Simulation summary

ordered W0.75Mo0.25Se1.5Te0.5 [Pm] by r2SCAN+D3(BJ) => harmonic average of the effective mass of holes over crystal directions 1.004 m_0